When the gas-phase dissociative electron attachment e⁻ + RuMeCl → RuCl + CH3⁻ is calculated with CCSD(T)//ωB97X-D3(BJ) (remark: not checked against measurements; a ground state's spin is unsure), the 0 K thermochemical limit for the reaction is 2.29 eV. We ran PBE0-D3(BJ)//ωB97X-D3(BJ) on the gas-phase dissociative ionization e⁻ + SiMe3(CH2Ph) → SiMe2(CH2Ph)⁺ (rearranged) + CH3 + 2 e⁻ (remark: not checked against measurements) and found that its 0 K thermochemical limit for the reaction is 9.59 eV. When an O atom (bonded to 3 In; 3.33 Å from the defect) at interstitial H (charge -1; as a hydroxyl; nearest metals Zn at 2.6 Å, In at 2.7 Å, In at 2.7 Å, Zn at 2.9 Å and In at 2.9 Å) in amorphous phase of In-Ga-Zn-O with 2:1:2 cation stoichiometry is calculated with HSE06 on r2SCAN geometries (remark: such values missed their lab check; a learned potential made the glass; it may ionize in a larger cell; metals trap two of the electrons, and in HSE06 such forms are almost never as stable as charge +1), the ¹⁷O C_Q is 3.88 MHz. We ran scalar-relativistic MP2 on the Fe–In pair (neutral atoms, isolated) (lowest electronic state found, classical scattering by the repulsive part of the potential, by centre-of-mass energy) (remark: not checked against measurements; less sure, as one determinant describes the pair poorly; far from CCSD(T), as second order isn't enough) and found that its momentum-transfer cross section at 100 eV is 4.39 Å² and its momentum-transfer cross section at 300 eV is 2.71 Å². When the Al-O pair (Al_Ga–Oᵢ) in InGaZnO₄ (space group P2/m) (with its cations ordered, in its lowest form at each charge) is calculated with HSE06 (remark: not checked against measurements), the lowest eigenvalue of the elastic dipole tensor in charge state +2, with the Fermi level at the VBM (positive for lattice expansion) is 2.4 eV, the second-largest principal value of the elastic dipole tensor P_ij at q = +2 with the Fermi level at the valence band edge (positive sign for expansion) is 14.5 eV and the elastic dipole tensor, max. principal value (q = +2, E_F at VBM, > 0 for expansion) is 20.1 eV. When the etch step (*Si)2SiCl2 + HF(g) → (*Si)SiCl2F + *SiH (HF breaking the Si-Si back bond; once the site has reacted with 1 Cl2) on Si(100)-(2×1):Cl with one Cl per dimer atom (1.18 nm² cell) is calculated with rev-vdW-DF2//r2SCAN+rVV10 (remark: not checked against measurements; includes the strain of a crowded layer), the adsorption energy of the pre-reaction complex (negative if exothermic) is -0.15 eV, the energy of reaction (infinitely separated reactants to product) is -1.58 eV and the reaction energy from separated reactants to product at the most favorable site found is -1.75 eV. When an indium–oxygen divacancy (V_In–V_O) in c-In₂O₃ (charge 0, spin 1/2, on the In site with 6 O at a mean 2.19 Å, about C1 symmetry, nucleus: In with 6 O at 2.13 to 2.25 Å, 2.25 Å from the atom with the most spin) is calculated with DD-PBE0 on HSE06 geometries (remark: this charge is never the stable one; the sign means little, as η is near 1), the ¹¹⁵In nuclear quadrupole coupling constant is 174 MHz. When a Bi-on-C substitution in 3C-SiC (space group F4̄3m) (charge +1, no free-carrier scattering, 1e20 defects/cm³) is calculated with PBEsol (partly with r2SCAN force constants) + T-matrix and Boltzmann transport (remark: the same calculation in r2SCAN missed its lab check on dopants that give free carriers), the mean phonon-defect scattering rate τ⁻¹ at 2 THz from the mass perturbation V_M alone is 7.0 ns⁻¹, the mean phonon-defect scattering rate τ⁻¹ at 3 THz from the mass perturbation V_M alone is 140 ns⁻¹, the mean phonon-defect scattering rate τ⁻¹ at 4 THz from the mass perturbation V_M alone is 780 ns⁻¹, the mean phonon-defect scattering rate τ⁻¹ at 6 THz from the mass perturbation V_M alone is 100 ns⁻¹, the mean phonon-defect scattering rate τ⁻¹ at 8 THz from the mass perturbation V_M alone is 64 ns⁻¹ and the mean phonon-defect scattering rate τ⁻¹ at 12 THz from the mass perturbation V_M alone is 95 ns⁻¹. When a Ga atom (neighbours O at 1.82, 1.85, 1.94 and 1.94 Å; nearest metal Zn at 2.94 Å; 7.2 Å from the defect) at an O vacancy (charge +1; the missing O was bonded to 2 Ga and 1 Zn; nearest metals Zn at 2.0 Å, Ga at 2.3 Å, Ga at 2.4 Å, Ga at 3.0 Å and In at 3.4 Å) in amorphous In-Ga-Zn oxide (In:Ga:Zn = 1:3:2) is calculated with LAK on r2SCAN geometries (remark: a learned potential made the glass; this form is never the stable one in HSE06), the N_s↑ − N_s↓ in the atom's PAW sphere is 0.002 electrons, the p contribution to the atom's net spin in its projector augmented-wave (PAW) sphere is 0.002 electrons and the net spin of d character in the atom's projector augmented-wave sphere is 0.001 electrons. We ran DD-RSH-CAM on a Re-on-Si substitution in α-Si₃N₄ (on the 6c site with 4 N neighbours at a mean 1.74 Å) and found that its shortest Re–N bond length, q = +3 is 1.79 Å, its Re displacement from the ideal lattice site, charge state +3 is 0.08 Å, its shortest Re–N bond length, q = +2 is 1.83 Å, its Re displacement from the ideal lattice site, charge state +2 is 0.15 Å, its shortest Re–N bond length, q = +1 is 1.86 Å and its Re displacement from the ideal lattice site, charge state +1 is 0.23 Å. When the reaction Ru(CH2CHCH2)2(cod)(g) + 14 (CH3)2NNH2(g) → Ru(s) + 14 CH3NCH2(g) + 14 HCN(g) + 25 H2(g) (cod: 1,5-cyclooctadiene) is calculated with ωB97M(2) with measured sublimation enthalpies (remark: the same calculation in ωB97M-V missed its lab check), the ΔH_298K for the reaction is 18.54 eV. We ran HSE06 on a Si vacancy in sinoite (Si₂N₂O) (charge -3, spin 1/2, about C1 symmetry, nucleus: N with 3 Si at 1.69 to 1.75 Å, 2.79 Å from the atom with the most spin) and found that its l = 1 component of the spin population in the atom's PAW sphere is 0.019 electrons. When an isolated pair of neutral Kr and Nb atoms (lowest electronic state found, spin-unrestricted) is calculated with scalar-relativistic r2SCAN, the excess of α over β electrons at an interatomic distance of 0.3 Å is 3, the excess of α over β electrons at an interatomic distance of 0.35 Å is 1, the excess of α over β electrons at an interatomic distance of 0.4 Å is 1, the excess of α over β electrons at an interatomic distance of 0.45 Å is 1, the excess of α over β electrons at an interatomic distance of 0.5 Å is 3 and the excess of α over β electrons at an interatomic distance of 0.6 Å is 3. We ran r2SCAN on polar o-ZrO₂ with 6.25% of the cations replaced by Mg and 3.12% of the O sites left vacant as compensation (stress-free, one quasi-random Zr30Mg2O62 cell, uniform polarization reversal with the polar and spacer layers swapping roles) (remark: the same calculation in r2SCAN+rVV10 missed its lab check; real films switch at far lower fields) and found that its intrinsic coercive field from the maximum slope of the switching path, forward is 5.9 MV/cm and its intrinsic coercive field from max. dE/dP along the path, backward switching is 2.5 MV/cm. We ran ωB97X-D3(BJ) on gaseous InHI⁺ (singlet, cation of: hydridoiodoindium) and found that its harmonic wave number ν̃ of vibration 1 of 4 in order of increasing energy is 272 1/cm, its harmonic wave number ν̃ of vibration 2 of 4 in order of increasing energy is 418 1/cm, its harmonic wave number ν̃ of vibration 3 of 4 in order of increasing energy is 419 1/cm and its harmonic wave number ν̃ of vibration 4 of 4 in order of increasing energy is 2040 1/cm. We ran a mean-field microkinetic model on optB88-vdW//rev-vdW-DF2 (worse than guessing on published processes) on RhSi thermal ALD with sequential [RhCl(CO)₂]2 and SiH₃Cl pulses on Si-terminated RhSi(011) (MnP-type cell with b < a < c) (doses: 10 Pa for 2 s then 100 Pa for 10 s, with 5 s purges) (remark: this model missed its lab check; growth from the precursor alone may be false; the model has no sink for the precursor's carbon, so any that stays limits growth; some by-products' volatility is assumed; saturation is unsure, as dense layers rebuild the surface; self-limited growth) and found that its net Rh loading per cycle at T = 200 °C is 5.2 atoms/nm² and its net Si loading per cycle at T = 200 °C is 6.9 atoms/nm². We ran r2SCAN+rVV10 on RuO4 adsorbed on a full inhibitor layer of 1,2,4-triazole (bound by triazole → C2H2N3* + ½ H2; 5.4 per nm²) on bare (111) face of copper (1.48 nm² cell) (remark: not checked against measurements; it binds more strongly between the inhibitors) and found that its ΔE_ads for the molecularly adsorbed state (negative = stable) is -0.48 eV. When the reaction InMe3 → C3H8In* + H* (by C-H scission, on the surface's metal atoms; InMe3 = trimethylindium) on bare TiN(100) (1.16 nm² cell) is calculated with rev-vdW-DF2//r2SCAN+rVV10 (remark: r2SCAN+rVV10 missed its lab check on barriers), the activation energy from the adsorbed state is 1.82 eV and the ΔE_TS (vs. separated reactants) is 0.68 eV. When an In atom (neighbours O at 2.14, 2.17, 2.18, 2.19, 2.24 and 2.32 Å; nearest metal Ga at 3.10 Å; 4.77 Å from the defect) at an O vacancy holding one H (charge 0; as H on metal; the missing O was bonded to 2 In and 1 Ga; nearest metals Ga at 1.6 Å, In at 2.2 Å, In at 2.7 Å, Ga at 3.1 Å and Ga at 3.4 Å) in amorphous indium-gallium oxide (1:2 In:Ga) is calculated with LAK on r2SCAN geometries (remark: a learned potential made the glass; this form is never the stable one in HSE06), the N_s↑ − N_s↓ in the atom's PAW sphere is 0.003 electrons, the p contribution to the atom's net spin in its projector augmented-wave (PAW) sphere is 0.002 electrons and the net spin of d character in the atom's projector augmented-wave sphere is 0.001 electrons. We ran HSE06 on r2SCAN geometries on a Ga atom (bonded to 4 O; 3.21 Å from the defect) at an O vacancy (charge +2; the missing O was bonded to 1 Ga and 3 Zn; nearest metals Ga at 2.1 Å, Zn at 2.2 Å, Zn at 2.2 Å, Zn at 2.2 Å and Ga at 3.0 Å) in amorphous gallium-zinc oxide (1:1 Ga:Zn) (remark: such values missed their lab check; a learned potential made the glass; includes a lasting rearrangement of the glass; the sign means little, as η is near 1) and found that its C_Q(⁷¹Ga) is -17.9 MHz. We ran RPBE on r2SCAN geometries on an added Na atom in a-Ru₃₇Ta₃₇N₂₆ (relaxed from the largest voids, mean over sites) (remark: the same calculation in r2SCAN missed its lab check; a learned potential made the glass; single hops understate the barrier to diffusion) and found that its lowest single-hop migration barrier is 2.01 eV and its saddle-point solution energy of the lowest-barrier hop vs. bulk Na is 3.60 eV. We ran LAK on r2SCAN geometries on a Zn atom (bonded to 4 O; 3.54 Å from the defect) at an O vacancy (charge 0; the missing O was bonded to 2 In and 2 Zn; nearest metals Zn at 1.7 Å, In at 2.0 Å, Zn at 2.3 Å, In at 2.5 Å and In at 3.2 Å) in amorphous phase of In-Ga-Zn-O with 3:1:2 cation stoichiometry (remark: such values missed their lab check; a learned potential made the glass; it may ionize in a larger cell) and found that its ⁶⁷Zn quadrupolar coupling constant C_Q is 21.3 MHz. We ran ωB97M-V/SMD//B3LYP-D4 with 12 explicit outer waters on the acid dissociation [RuF₂(H₂O)₄]⁺ ⇌ [RuF₂(OH)(H₂O)₃] + H⁺ in water (remark: this method missed its lab check; the method's mean absolute error on like measurements is 1.6 log units) and found that its negative base-10 logarithm of the acid dissociation constant at 25 °C is 4.1 and its standard molar Gibbs energy of reaction at 25 °C is 23.2 kJ/mol. When gaseous Nb(OEt) (name: ethoxoniobium) is calculated with ωB97X-D3(BJ), the Nb–O interatomic distance is 1.895 Å.